## Ga3TeSeS, 2D sheet
revPBE results
electron affinity χ: 3.7 eV

## gallium(II) sulfide (GaS), 2D sheet, uniaxial strain εyy = +6%, y in-plane and ⊥ shortest lattice vector
PBE0@PBE results
electron affinity χ: 3.8 eV